First-principles data

| Compound | Case | Functional | Remark | Result |
|---|---|---|---|---|
| CH2CH2I adsorbed on Rh(111) precovered with 1.9 acac per nm² | 1.57 nm² cell, acac: acetylacetonate | rev-vdW-DF2 | an adsorbed state may be short-lived | shortest interfacial C–Rh bond, adsorbate C to surface Rh 2.12 Å; shortest interfacial I–Rh bond, adsorbate I to surface Rh 2.68 Å; length of the C–H bond in the adsorbed state 1.10 Å; C–C bond length in the adsorbate 1.47 Å; length of the C–I bond in the adsorbed state 2.34 Å |
| a Si vacancy near the interface of SiO2 on 4H-SiC(1-100) | 0.2 Å into the 4H-SiC from interface 2, at a site bonded to 3 C + 1 O | TASK | one site in one model; the defect moves or rebonds away from this site; the same calculation in HSE06 missed its lab check | effective correlation energy U_eff at charge state +1 0.56 eV |
| single Mn atom adsorbed at a close-packed step of Al(100) | - | RPBE | the same calculation in r2SCAN+rVV10 missed its lab check on barriers; the adatom is metastable, as it's lower once it enters or rearranges the surface | E$_{a}$ for hopping on the upper terrace 0.759 eV; edge-diffusion activation barrier at the lower step edge (hop mechanism) 0.359 eV; interlayer hopping barrier E$_{a}$, upper step edge → lower terrace 0.996 eV; Schwoebel barrier for hopping over the step edge (descent saddle less terrace saddle) 0.169 eV; E$_{ex}$ for descent of the step (from the upper edge) 0.185 eV; E$_{ES}$ (exchange), descent saddle relative to terrace saddle -0.641 eV |
| α-quartz SiO$_{2}$ | C-K pair (C$_{O}$–K$_{i}$), N↑ − N↓ equivalent to 2 μB at q = +1 and 1 μB at q = 0, higher-lying local minimum at q = +1 | r²SCAN | one vibration describes it poorly; from an extrapolated curve; such barriers missed their lab check, and real ones can be far lower | Marcus-theory energy barrier to electron capture, initial charge +1 2.47 eV; classical thermal barrier for hole capture from the 1D configuration-coordinate model, starting charge state 0 0.07 eV; ΔE$_{b}$ for h⁺ capture (Marcus), initial charge state 0 0.01 eV |
| c-BN | O-vacancy pair (O$_{N}$–V$_{B}$), charge 0, spin 1, about C3v symmetry, nucleus: B with 4 N at 1.56 Å, 2.88 Å from the atom with the most spin, mean of 6 alike | r2SCAN on HSE06 geometries | - | boron-11 quadrupole coupling constant (QCC) -0.04 MHz; Voronoi spin population of the atom -0.002 electrons |
| CH$_{2}$CHCHCO on Al/Ru-terminated RuAl(110) | - | r2SCAN+rVV10//rev-vdW-DF2 | the same calculation in rev-vdW-DF2 missed its lab check on binding energies; the slab's lower magnetic state isn't used | harmonic Gibbs free energy of adsorption at 10 Pa and 200 °C -1.73 eV; harmonic Gibbs free energy of adsorption at 10 Pa and 300 °C -1.42 eV; harmonic Gibbs free energy of adsorption at 10 Pa and 400 °C -1.11 eV |
| the gas-phase reaction CuCp(PF3) → CuCp + PF3 | - | a collision-limit estimate on r2SCAN-D4//PBE0-D3(BJ) | not checked against measurements | log10(k∞,max/s⁻¹) at 200 °C -7.2; log10(k∞,max/s⁻¹) at 300 °C -2.7; log10(k∞,max/s⁻¹) at 400 °C 0.5 |
| gaseous CoCp(thf)⁺ | quartet, cation of: (cyclopentadienyl)(tetrahydrofuran)cobalt | r2SCAN-D4//ωB97X-D3(BJ) | the doublet is spin-contaminated, so the true gap may differ much | electronic energy of the doublet relative to the quartet 0.31 eV |
| pristine monoclinic ZrO$_{2}$(-111) | surface O atom (bonded to 2 Zr, and to Si of the adsorbate; 0.1 Å above the adsorbate-free surface's top heavy atom) beside reacted SiMe3F (split into C3H9Si (on O) and F (on Zr)), surface concentration Γ = 0.75 nm⁻² | r2SCAN on r2SCAN+rVV10 geometries | other products may be lower | atoms-in-molecules (AIM) charge on O in the ground state -1.50 e; Bader charge on O in the core-hole state, including the charge of the hole -0.89 e |
| HCHO* → HCO* + H* on Ru(0001) precovered with 2.9 tmm nm⁻² | 1.02 nm² cell, tmm: trimethylenemethane | RPBE//rev-vdW-DF2 | an adsorbed state may be short-lived | reverse barrier referenced to the products adsorbed separately 0.42 eV |
| O vacancy decorated with 2 H atoms near the amorphous La$_{2}$O$_{3}$/amorphous SiO$_{2}$ interface | at a depth of 1.8 Å in amorphous La$_{2}$O$_{3}$ from interface 1 | HISS | one site in one model; the defect moves or rebonds away from this site; a lower structure may be missing; the passivant doesn't stay bonded at the defect; an unsure charge correction; its depth differs with its charge; not checked against measurements | ΔE$_{pass}$ relative to H$_{2}$ molecules, E$_{F}$ at mid-gap of a-La$_{2}$O$_{3}$ (negative = exothermic) -1.89 eV |
| CCH$_{2}$CCHCHCC* on Ir(100) | - | optB88-vdW//rev-vdW-DF2 | the same calculation in rev-vdW-DF2 missed its lab check | formation energy (reference species: CH$_{4}$(g), H$_{2}$(g)) 6.20 eV |